Simulation summary

Formula & Symmetry & Method & Intrinsic resistivity at 300 K [μΩ-cm] \\
\hline
LaIr2Si2 & I4/mmm & r2SCAN & 16 \\
potassium strontium copper bromide (KSr$_2$Cu$_2$Br$_2$) & P$\bar{6}$m2 & PBEsol & 23 \\
lanthanum indium antimonide (LaInSb$_2$) & Cmcm & r2SCAN & 32 \\
Lu-Ru compound Lu$_2$Ru & I4/mmm & r2SCAN & 14 \\
Ba$_2$AgO$_2$I$_2$ & I4/mmm & r2SCAN & 129 \\
barium palladium arsenide (BaPdAs) & P6$_3$/mmc & PBEsol & 41 \\
Nb-Cd compound Nb$_2$Cd & Fmmm & PBEsol & 21 \\
Pd-Au-Hg compound PdAu$_2$Hg & P4/mmm & PBEsol & 5 \\